Calculated properties

ZrTiTe4 [P2/m], Ge substituting for Te (next to 1 Ti and 2 Zr), 1 in 16
functional: rVV10
ΔE$_{sub}$: 1.92 eV